Computed values

Crystal & Symmetry & Method & net spin moment [Bohr magnetons per atom] \\
\hline
CsHg(CO$_{3}$)$_{2}$ & C2/c & DFT-r2SCAN & 0.0 \\
La5Ge6 & Cmmm & DFT-r2SCAN & 0.0 \\
Ti$_{2}$Pd$_{3}$Al & P2/m & DFT-r2SCAN & 0.3 \\
dimanganese nitride & Cmcm & DFT-r2SCAN & 0.0 \\
Ba4AgI5 & Immm & r2SCAN+rVV10 & 0.0 \\
CaCo$_{2}$In$_{5}$ & Immm & DFT-r2SCAN & 0.0 \\
Ca$_{2}$Al & C2/m & DFT-r2SCAN & 0.0 \\
Sr$_{5}$Zn$_{3}$ & P4/mmm & DFT-r2SCAN & 0.0 \\
Sr2MgGa2 & P4/mbm & DFT-r2SCAN & 0.0 \\
K$_{3}$CeCd$_{2}$O$_{6}$ & C2/m & DFT-r2SCAN & 0.1 \\
Tl2CrSnBr6 & P-1 & r2SCAN+U+rVV10 & 0.0 \\
Na3MnH6 (sodium manganese hydride) & Fm-3m & DFT-r2SCAN & 0.2 \\